When aluminum-doped GeO₂ with a dopant concentration of 10^16.3 cm⁻³, grown at 600 °C with anion share 1 and a hydrogen partial pressure of 10^0 bar is calculated with VASP (PBEsol) (remark: hydrogen from H2 or its compound with the anion, whichever gives it the lower chemical potential), the thermal ionisation energy of the acceptor is 0.112 eV.
When Cu₂O grown in a hydrogen ambient (10^−2 bar, 1100 °C, anion share 0.53) with Mg at a doping level of 10^20.63 cm⁻³ and given a post-growth anneal at 775 °C is calculated with our DFT code (r2SCAN) (remark: hydrogen from H2 or its compound with the anion, whichever gives it the lower chemical potential), the thermal ionisation energy of the acceptor is 0.145 eV.